When a (11-20) slab of 2H-CSi in #186 (d_slab = 4.6 Å, hydrogen termination) is calculated with SevenNet-l3i5 (machine-learned potential), the surface energy relative to the bulk and H2 molecules is -0.082 J/m².
When the (110) surface of Si in Ia-3 (7.1 Å film, hydrogen-capped) is calculated with DFT (PBEsol) (remark: doubtful: it includes the strain energy of another functional's geometry), the surface energy relative to the bulk and H2 molecules is 0.149 J/m².
We ran DFT (PBE) on a (10-10) slab of GeSi in #186 (d_slab = 13.6 Å, hydrogen termination) (remark: doubtful: it includes the strain energy of another functional's geometry) and found that its surface energy relative to the bulk and H2 molecules is 0.209 J/m².
When a (110) slab of zinc-blende GeSn (d_slab = 8.6 Å, hydrogen termination) is calculated with DFT (PBEsol), the surface energy relative to the bulk and H2 molecules is 0.435 J/m².
When a (001) slab of Ge-I (d_slab = 5.7 Å, hydrogen termination) is calculated with MACE-MPA-0 (machine-learned potential), the surface energy relative to the bulk and H2 molecules is 0.561 J/m².
We ran RPBE on a (110) slab of cubic diamond (C) (d_slab = 3.8 Å, hydrogen termination) and found that its surface energy relative to the bulk and H2 molecules is -0.721 J/m².
We ran DFT (PBE) on the (11-20) surface of SnSi3 in R3m (6.1 Å film, hydrogen-capped) and found that its surface energy relative to the bulk and H2 molecules is 0.113 J/m².
We ran DFT (PBEsol) on a (11-20) slab of Ge2SiSn in #160 (d_slab = 8.2 Å, hydrogen termination) and found that its surface energy relative to the bulk and H2 molecules is 0.256 J/m².